{"formula": "Sn2Ni2ScLa", "sg": "P-3m1", "xc": "HISS", "volume [Å³/atom]": 20.7}
{"formula": "AlGaB2P4", "sg": "Pm", "case": "-2.4% (100) biaxial strain", "xc": "MACE-MPA-0 (machine-learned potential)", "volume [Å³/atom]": 15.4}
{"formula": "MgCaGe", "sg": "F-43m", "xc": "DFT (PBEsol)", "volume [Å³/atom]": 25.2}
{"formula": "NiNb4", "sg": "C2/m", "xc": "DFT (PBEsol)", "volume [Å³/atom]": 16.1}